Crystal, Space group, Method, Average volume per atom [Å^3/atom]
InCuTiCl6, P312, PBEsol, 25